| Compound | Symmetry | System | Method | Remark | Result |
|---|---|---|---|---|---|
| one Na atom on free-standing monolayer h-BN with a four-atom hole (one N and its three neighbours) | - | where it lands | r2SCAN+rVV10 | - | net Bader charge of Na 0.91 e; Na magnetic moment (Hirshfeld) 0.00 Bohr magnetons; total magnetisation 1 Bohr magnetons; shortest Na-N distance 2.45 angstrom; shortest Na-B distance 2.79 angstrom |
| Ta | Im-3m, #229 | Na diffusing by the vacancy mechanism, on Ta's site, paired with a vacancy of Ta | r²SCAN | - | Q_B(Na, TS) from Bader charge analysis 0.71 e; magnetic moment of Na at the transition state 0.0 Bohr magnetons; transition-state relaxation volume -3.8 Å3; shortest Na-Ta interatomic distance at the saddle point 2.89 angstrom |
| single Na atom on freestanding 1H-MoS2 monolayer with two adjacent S vacancies in the top S layer | - | where it lands from below | r2SCAN+rVV10 | - | net Bader charge of Na 0.91 e; Na magnetic moment (Hirshfeld) 0.00 Bohr magnetons; total magnetisation 1 Bohr magnetons; shortest Na-S distance 2.74 angstrom |
| an extra Na atom in amorphous SiO2 of ordinary density, built by bond switching | - | charge +1, mean over cells | r²SCAN | the glass is a bond-switching model | Bader charge of Na at the transition state of migration 0.94 e; total magnetisation at the diffusion saddle point 0 Bohr magnetons; nearest-neighbor distance of Na at the transition state of migration 2.49 angstrom; network deformation energy of the glass in the activated state of the diffusion hop 0.35 eV |
| single Na atom on free-standing monolayer 1H-WSe2 with a V_WSe3 vacancy complex (one W and three neighbouring Se, cut from the upper face) | - | where it lands from below | r2SCAN+rVV10 | - | net Bader charge of Na 0.87 e; Na magnetic moment (Hirshfeld) 0.00 Bohr magnetons; total magnetisation 1 Bohr magnetons; shortest Na-Se distance 3.01 angstrom; shortest Na-W distance 3.28 angstrom |
| one Na atom on free-standing graphene with a single C vacancy whose 3 rim atoms are replaced by N | - | where it lands | r2SCAN+rVV10 | - | net Bader charge of Na 0.90 e; Na magnetic moment (Hirshfeld) 0.00 Bohr magnetons; total magnetisation 0 Bohr magnetons; shortest Na-N distance 2.24 angstrom |
| interstitial Na in OSG (SiCOH) (a quarter of bridging linkages CH2) | - | charge 0, mean over cells | r²SCAN | the glass is a bond-switching model; charge or spin leaves the guest in some cells | Bader charge of Na at the transition state of migration 0.59 e; total magnetisation at the diffusion saddle point 1 Bohr magnetons; nearest-neighbor distance of Na at the transition state of migration 2.37 angstrom; network deformation energy of the glass in the activated state of the diffusion hop 0.26 eV |
| Cu | Fm-3m, #225 | substitutional Na atom | r²SCAN | - | Na Bader charge 0.74 e; magnetic moment on the Na atom 0.0 Bohr magnetons; defect relaxation volume 7.3 Å3; minimum Na-Cu distance 2.61 angstrom |
| Ge | P63/mmc, #194 | interstitial Na at the I3 (T2) stacking fault on (0001), charge +1 | r2SCAN (VASP) | - | QTAIM charge q(Na) on the minimum-energy site in or adjoining the fault 0.8 e; minimum Na–Ge separation for the most stable site at or adjacent to the fault 2.730 angstrom; QTAIM charge of Na at a site remote from the fault 0.8 e; shortest nearest-neighbour distance d(Na–Ge) at a site remote from the fault 2.728 angstrom |
| one Na atom on free-standing monolayer 1H-TaS2 with two S vacancies, one in each face and as close as they can be | - | where it lands | rev-vdW-DF2 | - | net Bader charge of Na 0.87 e; Na magnetic moment (Hirshfeld) 0.00 Bohr magnetons; total magnetisation 0 Bohr magnetons; shortest Na-S distance 2.91 angstrom; shortest Na-Ta distance 3.42 angstrom |
| extra Na atom in OSG (SiCOH) with a methyl group on every Si | - | charge +1, mean over cells' lowest sites | r²SCAN | the glass is a bond-switching model | net Bader charge of Na 0.90 e; total magnetisation 0 Bohr magnetons |
| AlN (aluminum nitride) | P63mc, #186 | Na_i at the (11-20) prismatic stacking fault (PSF), with a shift of 1/2[1-101], charge +1 | r²SCAN | - | net atomic charge of Na from Bader analysis, lowest-energy site in the fault 0.80 e; nearest-neighbour distance of Na at the lowest-energy site in the fault 2.241 angstrom; QTAIM charge of Na at a site remote from the fault 0.76 e; Na nearest-neighbour distance far from the fault plane 2.1 angstrom |
| TiN (titanium nitride) | Fm-3m, #225 | Na diffusing by the vacancy mechanism, on Ti's site, paired with a vacancy of Ti | r²SCAN | - | Bader charge of Na in the lowest-energy configuration 0.81 e; Na magnetic moment in the lowest-energy configuration 0.0 Bohr magnetons; defect-induced volume change upon relaxation, lowest-energy state -1.1 Å3; d_min(Na-N) in the lowest-energy configuration 2.20 angstrom |